amorphous Ga-Zn oxide (Ga:Zn = 5:1), Ga atom (neighbours O at 1.83, 1.84, 1.85 and 1.88 Å; nearest metal Ga at 2.96 Å; 2.44 Å from the defect) at interstitial H (charge +1; as a hydroxyl; nearest metals Ga at 2.4 Å, Ga at 2.4 Å, Ga at 2.8 Å, Zn at 2.9 Å and Ga at 3.0 Å) / LAK on r2SCAN geometries (remark: such values missed their lab check; a learned potential made the glass) / nuclear quadrupole coupling constant C_Q of ⁷¹Ga: -15.3 MHz / asymmetry parameter η of the electric field gradient tensor: 0.64